DFT results

* hexagonal BN, C incorporated on the B sublattice paired with the N vacancy, at the measured lattice, charge -1, spin 1/2, about C1 symmetry, nucleus: N with 3 B at 1.42 to 1.63 Å, part of the defect, 2.8 Å from the atom with the most spin: HSE (remark: this charge is never the stable one) isotropic ¹⁴N hyperfine coupling a 0.25 MHz, axial ¹⁴N hyperfine coupling b (A∥ = a + 2b) 0.34 MHz, quadrupole coupling eQVzz/h of ¹⁴N -2.71 MHz, field-gradient asymmetry η 0.54, net spin on the atom (in its Voronoi cell) 0.004 electrons, net p spin on the atom (in its PAW sphere) 0.002 electrons
* AlN, B incorporated on the Al sublattice paired with Ge incorporated on the Al sublattice, charge 0, spin 1/2, about C1 symmetry, nucleus: N with 3 Al at 1.88 to 1.90 Å and 1 Ge at 1.95 Å, 1.95 Å from the atom with the most spin: DD-PBE0 on HSE06 geometries (remark: this charge is never the stable one) isotropic ¹⁴N hyperfine coupling a 31.1 MHz, axial ¹⁴N hyperfine coupling b (A∥ = a + 2b) 2.98 MHz, quadrupole coupling eQVzz/h of ¹⁴N 1.56 MHz, net spin on the atom (in its Voronoi cell) 0.066 electrons